Simulation summary

Ga2SbS4 (space group I4/m, no. 87), (100) slab, 14.4 Å thick layer by AM05 (remark: doubtful: it includes the strain energy of another functional's geometry) → surface energy 0.18 J/m²